Computed values

Formula  Case  Functional  Remark  Fermi contact term for ⁶⁹Ga [MHz]  b(⁶⁹Ga) (axial hf term, A∥ = a + 2b) [MHz]
gallium nitride  Ti at an interstitial site (Tiᵢ), charge +2, spin 1, about C3v symmetry, nucleus: Ga with 4 N at 1.82 to 2.12 Å and 1 Ti at 2.34 Å, 2.34 Å from the atom with the most spin, mean of 3 alike  HSE06 hybrid DFT  the isotropic part lacks core polarization  29.8  7.83